Simulation summary

Ca3 Cd1 O4 (C2/m) | hybrid DFT (HSE06) | volume 13.6 Å³ per atom
CuAg5 (P-62m) | DFT (r2SCAN) | magnetization M 0.00 μB/atom
Cu4 Pt10 Ta1 (I4/m), slab: large | RPBE (remark: −0.32 eV on another face) | O adsorption energy (RPBE) 1.66 eV
As1 Cu3 (P63/mmc) | rev-vdW-DF2 | enthalpy of formation 0.12 eV per atom [experiment: As1 Cu3 (phase not stated): formation enthalpy -2.8 kcal/mol (298 K)]
K1 N2 Ta1 (P4/nmm) | r²SCAN+rVV10 | shear modulus G 40 GPa | elastic modulus 105 GPa
LiAlSi2N4 (Pmn21) | hybrid DFT (HSE06) | calculated smallest direct gap 5.67 eV
Ba1 Lu2 S4 (Pnma) | DFT (r2SCAN) | shear modulus G 39 GPa | elastic modulus 98 GPa
hexagonal WC (P-6m2), (21-30) surface | DFT (r2SCAN) | surface energy σ 4.12 J/m2 [experiment: WC (P-6m2): mean surface energy 2.8 J/m²]
Cu6As (P63/m) | DFT (r2SCAN) | magnetization M 0.00 μB/atom
Li2 N3 Sc1 Si1 (C2/m) | DFT (r2SCAN) | enthalpy of formation -1.23 eV per atom
Cu3 Er3 Sb4 (I-43d), vacant antimony site | the study of a defect in HSE06 (with r²SCAN's lattice and size correction) (remark: 4f levels left out) | acceptor transition level of the defect above the valence band maximum (HSE06) 0.49 eV | energy distance from the anion vacancy's deepest charge transition level to the closer band edge with the HSE06 hybrid functional 0.18 eV | donor ionisation energy EC − ED calculated with HSE06 0.61 eV
Ca1 Rh2 Si2 (I4/mmm) | DFT (r2SCAN) | enthalpy of formation -1.05 eV per atom
Co4 Cs1 Cu3 Ge2 O12 (P321) | r²SCAN+U | calculated smallest direct gap 2.39 eV
Hf3 O8 Zr1 (P1) | DFT (r2SCAN) | volume 11.2 Å³ per atom
O4 Rb2 Te1 (C2/m) | hybrid DFT (HSE06) | calculated band gap Eg 4.66 eV
TiCuSi (Pnma), (210) surface, slab: large | BEEF-vdW, on RPBE's structures | H adsorption energy (BEEF-vdW) -0.33 eV